Calculated properties

When Cs2TaBr6 in Fm-3m is calculated with LDA, the mean density of states in a window of roughly ±0.2 eV centred on EF is 1.092 states/eV per atom.
We ran r²SCAN on Mn7Fe2O6 in C2/m and found that its atomic volume is 11.7 Å³ per atom.
We ran AM05 on rhombohedral barium hexafluoronickelate(IV) (BaNiF₆) in #166 (under biaxial strain of +3% in the (0001) plane) and found that its directionally averaged hole effective mass (harmonic mean) is 5.956 m0.
When monoclinic Ga₂Al₃AsSb₄ in #8 is calculated with GGA-PBEsol, the calculated smallest valence-to-conduction band gap at the same k-point is 0.390 eV.
When monoclinic C₇H₆As₂ in #4 is calculated with r²SCAN+D3(BJ), the calculated smallest valence-to-conduction band gap at the same k-point is 1.923 eV.
When trigonal TlCdCrBr₆ in #149 (with the lattice vectors of TlCdCrCl₆) is calculated with sX-LDA, the largest local magnetic moment (spin contribution) is 3.399 μ_B.
When CoNiB in Aem2 (-0.75% biaxial strain in the (100) plane) is calculated with PET-OMat-S (machine-learned potential), the atomic volume is 8.6 Å³ per atom.
We ran r²SCAN on tetragonal Nb₄V in #87 and found that its atomic volume is 17.1 Å³ per atom.